DFT results

compound & space group & theory & result \\
\hline
CsNa$_{2}$Cl$_{3}$·2H$_{2}$O & C2/c & r2SCAN meta-GGA & square root of the per-axis mean-square displacement (MSD) of Cs at 298 K 0.173 Å; square root of the per-axis mean-square displacement (MSD) of Na at 298 K 0.158 Å; square root of the per-axis mean-square displacement (MSD) of O at 298 K 0.162 Å; square root of the per-axis mean-square displacement (MSD) of H at 298 K 0.205 Å; square root of the per-axis mean-square displacement (MSD) of Cl at 298 K 0.155 Å \\
Mn3 Ni1 & P6$_{3}$/mmc & r2SCAN meta-GGA & square root of the per-axis mean-square displacement (MSD) of Mn at 298 K 0.077 Å; square root of the per-axis mean-square displacement (MSD) of Ni at 298 K 0.075 Å \\
Al4 S7 Sn1 & Pmn2$_{1}$ & r2SCAN meta-GGA & square root of the per-axis mean-square displacement (MSD) of Al at 298 K 0.106 Å; square root of the per-axis mean-square displacement (MSD) of Sn at 298 K 0.137 Å; square root of the per-axis mean-square displacement (MSD) of S at 298 K 0.116 Å \\
Ba1 Nd2 Ni1 O5 & Immm & r²SCAN+U & square root of the per-axis mean-square displacement (MSD) of Ba at 298 K 0.119 Å; square root of the per-axis mean-square displacement (MSD) of Nd at 298 K 0.063 Å; square root of the per-axis mean-square displacement (MSD) of Ni at 298 K 0.079 Å; square root of the per-axis mean-square displacement (MSD) of O at 298 K 0.095 Å \\
Nb1 O8 Rh1 Sr4 & Cmmm & r2SCAN meta-GGA & square root of the per-axis mean-square displacement (MSD) of Sr at 298 K 0.085 Å; square root of the per-axis mean-square displacement (MSD) of Rh at 298 K 0.051 Å; square root of the per-axis mean-square displacement (MSD) of Nb at 298 K 0.056 Å; square root of the per-axis mean-square displacement (MSD) of O at 298 K 0.093 Å \\
Na6 O6 W1 & R$\bar{3}$ & r2SCAN meta-GGA & square root of the per-axis mean-square displacement (MSD) of Na at 298 K 0.103 Å; square root of the per-axis mean-square displacement (MSD) of W at 298 K 0.067 Å; square root of the per-axis mean-square displacement (MSD) of O at 298 K 0.086 Å \\
K2PdBrCl3 & Amm2 & r²SCAN+rVV10 & square root of the per-axis mean-square displacement (MSD) of K at 298 K 0.160 Å; square root of the per-axis mean-square displacement (MSD) of Pd at 298 K 0.134 Å; square root of the per-axis mean-square displacement (MSD) of Br at 298 K 0.154 Å; square root of the per-axis mean-square displacement (MSD) of Cl at 298 K 0.153 Å \\
Mg3 Ni1 O4 & Cmmm & r²SCAN+U & square root of the per-axis mean-square displacement (MSD) of Mg at 298 K 0.063 Å; square root of the per-axis mean-square displacement (MSD) of Ni at 298 K 0.058 Å; square root of the per-axis mean-square displacement (MSD) of O at 298 K 0.063 Å \\
Al1 P1 & P4$_{2}$/mnm & r2SCAN meta-GGA & square root of the per-axis mean-square displacement (MSD) of Al at 298 K 0.090 Å; square root of the per-axis mean-square displacement (MSD) of P at 298 K 0.086 Å \\
Au5 Mn1 Y3 & R$\bar{3}$ & r2SCAN meta-GGA & square root of the per-axis mean-square displacement (MSD) of Y at 298 K 0.102 Å; square root of the per-axis mean-square displacement (MSD) of Mn at 298 K 0.102 Å; square root of the per-axis mean-square displacement (MSD) of Au at 298 K 0.111 Å \\
Au6 Cs4 S5 & P31m & r²SCAN+rVV10 & square root of the per-axis mean-square displacement (MSD) of Cs at 298 K 0.181 Å; square root of the per-axis mean-square displacement (MSD) of Au at 298 K 0.163 Å; square root of the per-axis mean-square displacement (MSD) of S at 298 K 0.181 Å \\
Ti3Pt & Pm-3n & r2SCAN meta-GGA & square root of the per-axis mean-square displacement (MSD) of Ti at 298 K 0.076 Å; square root of the per-axis mean-square displacement (MSD) of Pt at 298 K 0.064 Å \\
Cd1 Te4 Zn3 & P$\bar{4}$3m & r²SCAN+rVV10 & square root of the per-axis mean-square displacement (MSD) of Cd at 298 K 0.136 Å; square root of the per-axis mean-square displacement (MSD) of Zn at 298 K 0.130 Å; square root of the per-axis mean-square displacement (MSD) of Te at 298 K 0.113 Å \\
BaAgAuS2 & Cmme & r2SCAN meta-GGA & square root of the per-axis mean-square displacement (MSD) of Ag at 298 K 0.155 Å; square root of the per-axis mean-square displacement (MSD) of Ba at 298 K 0.132 Å; square root of the per-axis mean-square displacement (MSD) of Au at 298 K 0.131 Å; square root of the per-axis mean-square displacement (MSD) of S at 298 K 0.126 Å \\
half-Heusler ZrPtSn & - & r2SCAN meta-GGA & square root of the per-axis mean-square displacement (MSD) of Zr at 298 K 0.062 Å; square root of the per-axis mean-square displacement (MSD) of Pt at 298 K 0.064 Å; square root of the per-axis mean-square displacement (MSD) of Sn at 298 K 0.066 Å \\
Ba2 Ni3 O8 & C2/m & r²SCAN+U & square root of the per-axis mean-square displacement (MSD) of Ba at 298 K 0.085 Å; square root of the per-axis mean-square displacement (MSD) of Ni at 298 K 0.067 Å; square root of the per-axis mean-square displacement (MSD) of O at 298 K 0.087 Å \\
Cr2 Se4 V1 & C2/m & r2SCAN meta-GGA & square root of the per-axis mean-square displacement (MSD) of Cr at 298 K 0.080 Å; square root of the per-axis mean-square displacement (MSD) of V at 298 K 0.082 Å; square root of the per-axis mean-square displacement (MSD) of Se at 298 K 0.080 Å \\
dravite (NaMg$_{3}$Al$_{6}$Si$_{6}$O$_{18}$(BO$_{3}$)$_{3}$(OH)$_{4}$) & - & r2SCAN meta-GGA & square root of the per-axis mean-square displacement (MSD) of Na at 298 K 0.133 Å; square root of the per-axis mean-square displacement (MSD) of Mg at 298 K 0.072 Å; square root of the per-axis mean-square displacement (MSD) of Al at 298 K 0.061 Å; square root of the per-axis mean-square displacement (MSD) of H at 298 K 0.175 Å; square root of the per-axis mean-square displacement (MSD) of Si at 298 K 0.057 Å; square root of the per-axis mean-square displacement (MSD) of B at 298 K 0.065 Å \\
K2SrNb6Cl18 & R-3 & r2SCAN meta-GGA & square root of the per-axis mean-square displacement (MSD) of K at 298 K 0.227 Å; square root of the per-axis mean-square displacement (MSD) of Sr at 298 K 0.124 Å; square root of the per-axis mean-square displacement (MSD) of Nb at 298 K 0.101 Å; square root of the per-axis mean-square displacement (MSD) of Cl at 298 K 0.134 Å \\
Cu1 In1 Pr1 & P$\bar{6}$2m & r2SCAN meta-GGA & square root of the per-axis mean-square displacement (MSD) of Pr at 298 K 0.094 Å; square root of the per-axis mean-square displacement (MSD) of Cu at 298 K 0.108 Å; square root of the per-axis mean-square displacement (MSD) of In at 298 K 0.094 Å \\
B2 Co1 F8 & C2/c & r²SCAN+U+rVV10 & square root of the per-axis mean-square displacement (MSD) of Co at 298 K 0.136 Å; square root of the per-axis mean-square displacement (MSD) of B at 298 K 0.137 Å; square root of the per-axis mean-square displacement (MSD) of F at 298 K 0.155 Å \\
Ca1 S3 Sr2 & Immm & r²SCAN+rVV10 & square root of the per-axis mean-square displacement (MSD) of Sr at 298 K 0.088 Å; square root of the per-axis mean-square displacement (MSD) of Ca at 298 K 0.095 Å; square root of the per-axis mean-square displacement (MSD) of S at 298 K 0.091 Å \\
Ag1 Ti2 & I4/mmm & r2SCAN meta-GGA & square root of the per-axis mean-square displacement (MSD) of Ti at 298 K 0.074 Å; square root of the per-axis mean-square displacement (MSD) of Ag at 298 K 0.089 Å \\
Mn2 Na14 O9 & P$\bar{3}$ & r²SCAN+U & square root of the per-axis mean-square displacement (MSD) of Na at 298 K 0.109 Å; square root of the per-axis mean-square displacement (MSD) of Mn at 298 K 0.086 Å; square root of the per-axis mean-square displacement (MSD) of O at 298 K 0.094 Å \\